First-principles data

RhRu7 (space group Fm-3m), on the lattice of RhCo7 by DFT (r2SCAN) => density of states N(E) averaged over approximately E_F ± 0.2 eV 0.700 states/eV per atom
RhSmP (space group I41md) by HSE12s => density of states N(E) averaged over approximately E_F ± 0.2 eV 0.436 states/eV per atom, spin polarization near the Fermi level 7.70 %, maximum local spin moment 5.071 μB